Computed values

The (230) surface plane of orthorhombic SiI2Br (Pnma, no. 62) was studied in r²SCAN+rVV10, where its surface energy equals 0.11 J/m2.